Simulation summary

1. clean NiSi(010) surface (indexed in Pnma with b as the shortest axis), Cl atom (bonded to Al, and to Ni of the surface) of intact adsorbed AlMeCl2, θ = 0.89 nm⁻²: r²SCAN+rVV10 (remark: the thin slab distorts; the surface is metastable, as it has a lower form; at best metastable, as a reacted form is lower) bond length Cl-Al 2.23 Å, bond length Cl-Ni (to the surface) 2.38 Å, height above the adsorbate-free surface's top heavy atom 2.3 Å
2. clean (-111)-oriented monoclinic HfO₂ surface, Cl atom (bonded to Al) of intact adsorbed AlCl3, θ = 0.76 nm⁻²: r²SCAN+rVV10 bond length Cl-Al 2.09 Å, height above the adsorbate-free surface's top heavy atom 3.1 Å
3. hydroxylated monoclinic ZrO2(001), with 7.5 bridging OH per nm², Cl atom (in AlCl2; bonded to Al, and to Zr of the surface; accepting an H bond from O) of the adsorbed product of the step O-H* + AlCl3 → O-AlCl2* + HCl, coverage 0.93 per nm²: r²SCAN+rVV10 (remark: the product may have lower forms) bond length Cl-Al 2.31 Å, bond length Cl-Zr (to the surface) 2.73 Å, hydrogen-bond length from H to its acceptor (accepted from O) 2.42 Å, height above the adsorbate-free surface's top heavy atom 1.2 Å
4. am-SiO₂ with a surface F concentration of 4.1 at./nm², Cl atom (bonded to Al; one of 3 alike) of intact adsorbed AlCl3, θ = 0.69 nm⁻²: r²SCAN+rVV10 (remark: one small patch, and a learned potential made the glass; the surface is metastable, as it has a lower form) bond length Cl-Al 2.10 Å, height above the adsorbate-free surface's top heavy atom 1.0 Å